DFT results

r²SCAN gives a sheet of SnZr2TeS2Se3 an E_vac − E_CBM of 5.50 eV.
vdW-DF-cx gives an ultrathin sheet of Ga2SeS (remark: doubtful) an E_vac − E_CBM of 4.03 eV.
BLYP predicts that a sheet of ScSb3Te6 (remark: doubtful) has an E_vac − E_CBM of 4.03 eV.
LDA predicts that an ultrathin sheet of Ge4P2BrCl (+1.5% in-plane uniaxial strain perpendicular to the shortest lattice vector) (remark: doubtful) has an E_vac − E_CBM of 4.46 eV.
LDA predicts that an ultrathin sheet of InB2N3 (+3% in-plane uniaxial strain perpendicular to the shortest lattice vector, other dimensions fixed) has an E_vac − E_CBM of 2.37 eV.
rev-vdW-DF2 predicts that a sheet of SnGeS2 has an E_vac − E_CBM of 4.01 eV.
MS2 gives an ultrathin sheet of GaInSSe (remark: doubtful) an E_vac − E_CBM of 4.25 eV.
PBE+rVV10L predicts that an ultrathin sheet of MoWS2Se2 (under an in-plane biaxial strain of +0.8%) (remark: doubtful) has an E_vac − E_CBM of 3.86 eV.
PBE+D3(BJ) gives a sheet of CuTe2I an E_vac − E_CBM of 4.11 eV.
HSE06@PBE gives an ultrathin sheet of diarsenic trisulfide (-1% in-plane uniaxial strain perpendicular to the shortest lattice vector) an E_vac − E_CBM of 3.08 eV.
PBEsol predicts that an ultrathin sheet of zinc mercury bromide (ZnHgBr4) has an E_vac − E_CBM of 4.76 eV.
PBE gives an ultrathin sheet of magnesium lead oxide (MgPbO2) (remark: doubtful) an E_vac − E_CBM of 2.09 eV.
PBEsol predicts that an ultrathin sheet of magnesium aluminum selenide (MgAl2Se4) has an E_vac − E_CBM of 3.64 eV.
r²SCAN predicts that an ultrathin sheet of indium gallium sulfide (InGaS2) (in the unit cell of InGaSe2) (remark: doubtful) has an E_vac − E_CBM of 4.92 eV.
PBE gives a sheet of WMoS4 an E_vac − E_CBM of 4.14 eV.
LAK gives an ultrathin sheet of gallium monoselenide an E_vac − E_CBM of 3.70 eV.
PBE predicts that an ultrathin sheet of tungsten molybdenum selenide (WMoSe4) (uniaxial strain of +2.25% parallel to the shortest primitive vector) has an E_vac − E_CBM of 3.87 eV.
HSEsol predicts that a sheet of AgBiPCl (+1% biaxial strain in its plane) (remark: doubtful) has an E_vac − E_CBM of 3.42 eV.
rSCAN gives a sheet of GeTe (+1% biaxial strain in its plane) an E_vac − E_CBM of 3.46 eV.
r²SCAN gives a sheet of Bi3SbTe6 (+0.8% biaxial strain in its plane) an E_vac − E_CBM of 4.48 eV.
HSEsol gives a sheet of SbNbC2 (remark: doubtful) an E_vac − E_CBM of 5.15 eV.
PBEsol predicts that a sheet of InSbS3 (remark: doubtful) has an E_vac − E_CBM of 5.29 eV.
PBEsol gives a sheet of Hf2TiSnS8 (+1.5% uniaxial strain in its plane, at right angles to a shortest lattice vector) an E_vac − E_CBM of 5.75 eV.
HSE06 gives a sheet of LiBr an E_vac − E_CBM of 1.64 eV.